First-principles data

DFT-HSE06 gives the (001) surface of HfTi2Sb in Cmcm (5.9 Å film) a calculated energy gap of 0.00 eV.
DFT-r2SCAN gives Nb5Cr4Fe(110) surface in P4/mmm, tetragonal (slab thickness = 6.5 Å) a calculated energy gap of 0.00 eV.
DFT-HSE06 gives Hf5Ga(010) surface in Cmmm, orthorhombic (slab thickness = 13.1 Å) a calculated energy gap of 0.00 eV.
DFT-HSE06 gives the (100) surface of LaMn2SiN in Cmcm (5.7 Å film) (remark: not the ground state) a calculated energy gap of 0.00 eV.
DFT-HSE06 gives the (001) surface of BiAsS3 in Pnma (6.5 Å film) a calculated energy gap of 1.69 eV.
HSE12s gives TiRh2(001) surface in Pnma, orthorhombic (slab thickness = 15.6 Å) a calculated energy gap of 0.00 eV.
DFT-PBEsol gives a film with its surfaces parallel to the (11-20) planes of BeZnS2 (parent-cubic {110} orientation, with a thickness of about 7 Å) a calculated energy gap of 3.04 eV.
DFT-HSE06 gives Ir2InGa(110) surface in P4/mmm, tetragonal (slab thickness = 8.4 Å) a calculated energy gap of 0.00 eV.
DFT-HSE06 gives NbCr in Pm-3m a calculated energy gap of 0.00 eV.
HSE12+SOC predicts that a film with its surfaces parallel to the (010) planes of lead dioxide (PbO2) (approximately 15 Å thick, with Se on the outermost O sites) has a calculated energy gap of 0.00 eV.
DFT-HSE06 predicts that Y4CS3(100) surface in I4/mmm, tetragonal (slab thickness = 5.4 Å) has a calculated energy gap of 0.00 eV.
DFT-HSE06 gives WTe3 in P2_1/m, monoclinic a calculated energy gap of 0.00 eV.
DFT-HSE06 gives Nb2FePd(110) surface in P4/mmm, tetragonal (slab thickness = 4.0 Å) a calculated energy gap of 0.00 eV.
DFT-HSE06 predicts that SrAu2P(100) surface in I-4m2, tetragonal (slab thickness = 6.5 Å) has a calculated energy gap of 0.00 eV.
HSE03 predicts that NbNi2 in P6_3/mmc, hexagonal has a calculated energy gap of 0.00 eV.
DFT-HSE06 predicts that the (10-10) surface of Sc3Ru3BP2 in P-62m (22.6 Å film) has a calculated energy gap of 0.00 eV.
DFT-HSE06 predicts that tetragonal rutile tin dioxide(101) surface (slab thickness = 8.0 Å) has a calculated energy gap of 2.25 eV. In the lab, bulk SnO2 (rutile, P42/mnm) shows a band gap of 3.7 eV (0 K).
DFT-HSE06 gives YPdAs(11-20) surface in P6_3mc, hexagonal (slab thickness = 6.4 Å) a calculated energy gap of 0.52 eV.
HISS+SOC predicts that TaMoAs2(10-10) surface in P-3m1, trigonal (slab thickness = 8.6 Å) has a calculated energy gap of 0.00 eV.
HSEsol predicts that a film with its surfaces parallel to the (100) planes of CaPdAuGa2 (roughly 8 angstroms thick, using the ordered phase's crystallographic axes, outermost gold atoms replaced by silver) has a calculated energy gap of 0.00 eV.
HISS predicts that SrGa2Al in Pnma, orthorhombic has a calculated energy gap of 0.00 eV.
DFT-HSE06 predicts that SnGeSe4 in P-42c, tetragonal has a calculated energy gap of 1.50 eV.
DFT-r2SCAN predicts that a film with its surfaces parallel to the (100) planes of BaAg3In (~8 Å thick) has a calculated energy gap of 0.00 eV.
DFT-HSE06 predicts that BaSr3O8 in Pmm2, orthorhombic has a calculated energy gap of 4.19 eV.
DFT-HSE06 predicts that TaNb2W2Mo(100) surface in Cmmm, orthorhombic (slab thickness = 9.6 Å) has a calculated energy gap of 0.00 eV.
MS-B86bl predicts that InGa2P3(100) surface in C2/m, monoclinic (slab thickness = 17.9 Å) has a calculated energy gap of 0.77 eV.
HISS gives the (110) surface of Nb3Ru4Al in P4/mmm (10.8 Å film) a calculated energy gap of 0.00 eV.
DFT-HSE06 predicts that RuPt in R-3m has a calculated energy gap of 0.00 eV.
DFT-PBEsol gives Ca2LaInSe4 in P2/m, monoclinic a calculated energy gap of 0.00 eV.
LAK gives Ba2Sn3O8 in C2/m, monoclinic a calculated energy gap of 2.85 eV.
HISS gives Sc4SnS3 in Cmmm a calculated energy gap of 0.00 eV.
DFT-HSE06 predicts that Ti2NbCo3(001) surface in Imma, orthorhombic (slab thickness = 11.7 Å) has a calculated energy gap of 0.00 eV.